Simulation summary

At the HSE06 on r2SCAN+rVV10 geometries level, a substrate-free Hf0.5Zr0.5O2 film 6 cation layers thick, cut parallel to the (001) plane of the monoclinic P21/c crystal (Hf and Zr ordered on alternate planes, bare slab biaxially strained by +1.5%) (remark: not checked against measurements; the k-mesh can miss a band edge) shows a depth of the bulk conduction band minimum below the higher of the two surface vacuum levels of 2.94 eV and a bulk-based EA of the surface with the lower E_vac of 2.87 eV.

According to one-shot HSE06 on r2SCAN+rVV10 orbitals and geometries, an unsupported (10-10) nanosheet of 6 cation layers taken from the wurtzite polymorph of ZnO (P6_3mc) (2×1 supercell, 3 HF adsorbed on each surface per 34 Å² cell) (remark: not checked against measurements; sensitive to the arrangement of H; the k-mesh can miss a band edge) has a bulk-referenced electron affinity (average of the two surfaces) of 4.89 eV.

According to HSE06 on r2SCAN+rVV10 geometries, a freestanding (100)-oriented nonpolar Pbcn ZrO2 thin film with a thickness of 6 cation layers (1 adsorbed H2O per face per 29 Å² surface unit cell, indices based on a 5.0 × 5.6 × 5.2 Å unit cell) (remark: not checked against measurements; the Pbcn crystal isn't quite a minimum; sensitive to the arrangement of H; the k-mesh can miss a band edge) has a bulk-referenced electron affinity (average of the two surfaces) of 1.81 eV.

At the HSE06 on r2SCAN+rVV10 geometries level, a free-standing (110) slab of tetragonal (P42/nmc) HfO2 with 6 cation layers (symmetry-constrained bare slab at +1.5% biaxial strain, indexed to a 3.6 × 3.6 × 5.2 Å cell) (remark: not checked against measurements; keeps its phase only while its symmetry is held; the k-mesh can miss a band edge) shows a bulk-referenced electron affinity (average of the two surfaces) of 2.64 eV.

At the one-shot HSE06 on r2SCAN+rVV10 orbitals and geometries level, an isolated TiO2(100) slab of 8 cation planes built from the α-PbO2-like Pbcn phase (Miller indices referred to a 4.5 × 5.5 × 4.9 Å cell, clean surface) (remark: not checked against measurements; one-shot gaps come out too wide in this compound; the k-mesh can miss a band edge) shows a bulk-referenced electron affinity (average of the two surfaces) of 4.24 eV.

At the one-shot HSE06 on r2SCAN+rVV10 orbitals and geometries level, an isolated SnO2(100) slab of 6 cation planes built from the α-PbO2-like Pbcn phase (2 adsorbed HF per face per 30 Å² surface unit cell, indices based on a 4.7 × 5.7 × 5.2 Å unit cell) (remark: not checked against measurements; sensitive to the arrangement of H; a one-shot gap may be too wide; the k-mesh can miss a band edge) shows a bulk-referenced electron affinity (average of the two surfaces) of 6.32 eV.

At the HSE06 on r2SCAN+rVV10 geometries level, a free-standing (110) film of 8 cation layers cut from cubic (fluorite, Fm-3m) CeO2 (bare) (remark: not checked against measurements; the k-mesh can miss a band edge) shows a bulk-referenced electron affinity (average of the two surfaces) of 2.62 eV.

According to r2SCAN+rVV10, a freestanding Ga2O3 membrane with (001) faces and 6 cation layers, taken from the β polymorph (C2/m) (2×1 slab with H2O adsorbed on both sides, 5 per 37 Å² on each, indexed to a 12.2 × 3.0 × 5.8 Å cell) (remark: not checked against measurements; some molecules are loosely bound and turn easily; sensitive to the arrangement of H; the k-mesh can miss a band edge) has a bulk-referenced electron affinity (average of the two surfaces) of 5.29 eV.